According to DFT-PBE, In4AlGaN6 (Cm) has a calculated density of 6.208 g/cm³, an avg. NN distance r_NN of 2.052 Å, a lattice parameter a of 18.01 Å, a cell parameter along the b axis of 3.424 Å, a cell length c of 5.553 Å and a conventional-cell β of 90.05 degrees.

At the DFT-PBE level, ordered Al0.25In0.75P0.5As0.25Sb0.25 (No. 25) (remark: doubtful) shows a Debye temperature from elastic constants of 268.1 K.

At the r²SCAN+D3(BJ) level, a 2D slab of ordered In0.5Ga0.5S0.25Se0.75 (No. 8) (2 ML) shows an avg. NN distance r_NN of 2.509 Å, a thickness t measured between outermost atomic centres of 13.32 Å and an average spacing between neighboring layers of 8.201 Å.

According to r²SCAN+D3(BJ), a 2D slab of gallium monosulfide (No. 160) (3 ML) has an electron affinity χ of 3.90 eV.

According to PBE+D3(BJ), a sheet of HfVSe4 (P2/m) (2 layers) has a total magnetic moment per atom of 0.19 μB/atom.

According to DFT-PBEsol, the AlInN3Sc (11-20) surface (No. 156) (film 4.7 angstroms in thickness) has an avg. NN distance r_NN of 2.086 Å, a film thickness t from the outermost nuclear positions of 3.438 Å and a closest atom–atom distance of 1.946 Å.

At the DFT-PBEsol level, a neutral missing nitrogen atom (v_N) (site 3 of 8) in ordered Ge2.5Si0.5N4 (No. 6) (simulation box of 28 atoms) shows a mean outward displacement of first-shell atoms from the defect site of -0.094 Å and a max. displacement of host atoms of 0.108 Å.

At the WC level, S substituting for F in LiF (Fm-3m) (1 in 27) (remark: doubtful: it includes the strain energy of another functional's geometry) shows a substitution energy E_sub of 7.45 eV.

At the revPBE level, cobalt at the titanium position (Co_Ti) (site 2 of 2) in NbO8Ti2V (No. 1) (1 in every 6 substituted) shows a total spin magnetic moment of the cell of 5.007 μ_B and a largest atomic spin magnetic moment of 1.763 μ_B.

According to DFT-PBE, the Al2Li3 (0001) surface (No. 166) (film 9.4 angstroms in thickness) has a work function Φ of 4.17 eV.

At the HSE06@PBE level, alpha-Ga4GeO8 (No. 12) shows a computed maximum gap around the Fermi energy of 3.767 eV and a computed gap between the highest occupied and lowest unoccupied levels of 3.767 eV.

According to PET-OMat-S (machine-learned potential), the (100) surface of perovskite BaZrS3 (Pnma) (10.6 Å film) has a surface energy per unit area of 0.47 J/m2.

According to DFT-PBEsol, the SeSn3Te2 (10-10) surface (No. 164) (film 15.1 angstroms in thickness) has a VBM depth below vacuum of 4.27 eV.

According to DFT (LDA), a 2D slab of SSeSn (No. 12) (1L) has a cleavage energy of 0.21 J/m2.

According to DFT-PBEsol, the (10-10) surface of PtTe2 (P-3m1) (3.5 Å film) has an electron affinity χ of 4.28 eV.

According to DFT (LDA), the As3GaIn2 (11-20) surface (No. 156) (film 8.4 angstroms in thickness) has an electron affinity χ of 4.11 eV.